Ga2CdSiO6 in P-6m2 by PBEsol (remark: doubtful: it includes the strain energy of another functional's geometry) -> E_f -1.53 eV per atom
Ti3S4Se2 in P3m1 by vdW-DF2 -> density of states N(E) averaged over approximately E_F ± 0.2 eV 0.452 states/eV per atom
SnNbBa2O6 in P4/mmm by PBEsol -> cell volume per atom 14.6 Å³/atom
SnZnGePAs in P1, -2% biaxial strain in the (001) plane by HSE06 -> computed minimum direct band gap 0.679 eV
CdTe2O5 in C2/c by r2SCAN -> cell volume per atom 15.9 Å³/atom
SnY4PTe2 in Cmmm, P2/m order with 62% unlike pairs by HSE06 -> density of states N(E) averaged over approximately E_F ± 0.4 eV 0.292 states/eV per atom
CuCo9WTi in R3m, +0.75% uniaxial strain along [1-100] by r2SCAN (remark: doubtful) -> total magnetic moment per atom 0.86 μB per atom
ordered Ga0.5Al0.5N in Cm, +1.5% biaxial strain in the (100) plane, other dimensions held by r2SCAN -> directionally averaged hole effective mass (harmonic mean) 0.561 m₀, strain energy E_s 7.465 meV atom⁻¹, average in-plane stress (tensile positive) 7.342 GPa
Ba4SbTe2Br in I4/mmm by PET-OMAD-S+D3(BJ) (machine-learned potential) -> cell volume per atom 39.5 Å³/atom
Co2VY2 in Immm by vdW-DF-cx (remark: doubtful: it includes the strain energy of another functional's geometry) -> E_f -0.17 eV per atom
VMgO3 in Cmcm, -2% biaxial strain in the (010) plane by r2SCAN -> optical reflectance for 589 nm light 15.09 %, refractive index n (λ = 589 nm) 2.255, optical extinction coefficient at a wavelength of 589 nm 0.166, refractive index n (λ = 193 nm) 1.913, optical extinction coefficient at a wavelength of 193 nm 0.980
GeMnSe4 in C2/m by HSE06 (remark: doubtful: it includes the strain energy of another functional's geometry) -> E_f -0.32 eV per atom
La2C2N4ClF in Pm by HSE06 -> E_f -1.56 eV per atom
YRu3AlSn in P-6m2 by optPBE-vdW -> density of states N(E) averaged over approximately E_F ± 0.4 eV 1.168 states/eV per atom
Ni2LaMgP2 in P-3m1 by SevenNet-l3i5 (machine-learned potential) -> cell volume per atom 16.1 Å³/atom
Au3Ni3Mo2 in Pmmn by EAM (force field) (remark: doubtful: it relaxed to a cell whose proportions differ from the given one's by over 8%) -> lowest q = 0 optical phonon frequency ν_opt (minus sign if imaginary) 46.35 cm^-1
AgCs5As2 in R-3m by HSE06 -> computed minimum direct band gap 1.808 eV, directionally averaged hole effective mass (harmonic mean) 0.854 m₀
ordered Mg6AgAl0.5Ga0.5 in Cmmm, +1% biaxial strain in the (001) plane by PBEsol -> computed bandgap 0.00 eV
ScHf3As2 in P-4m2 by PET-OMat-S (machine-learned potential) -> E_f -0.70 eV per atom
H4MnO2F2 in C2/m by rev-vdW-DF2 -> total magnetic moment per atom 0.56 μB per atom
wadsleyite (Mg2SiO4) in Imma by EV93 -> photon energy at which the absorption coefficient reaches 10 μm⁻¹ 6.926 eV, optical reflectance for 589 nm light 6.613 %, refractive index n (λ = 589 nm) 1.692, optical extinction coefficient at a wavelength of 589 nm 0.000, refractive index n (λ = 193 nm) 1.937, optical extinction coefficient at a wavelength of 193 nm 0.093; vs expt.: refractive index = 1.702 (β, polycrystal, at 589 nm, mean index, very fine-grained pseudo-isotropic sample)
ordered Mg0.5Zn0.25Hg0.25Te in Amm2 by vdW-DF-cx (remark: doubtful: it includes the strain energy of another functional's geometry) -> energy relative to the Pm ordering -0.085 meV atom⁻¹
Cr2Ta5 in R-3m, +0.75% biaxial strain in the (0001) plane by optPBE-vdW -> density of states N(E) averaged over approximately E_F ± 0.2 eV 1.119 states/eV per atom, strain energy E_s 1.695 meV atom⁻¹, average in-plane stress (tensile positive) 2.245 GPa
Ta2Sn2S7Se in P3m1, at 0.5 GPa by HSE06+D3(BJ) -> computed bandgap 0.00 eV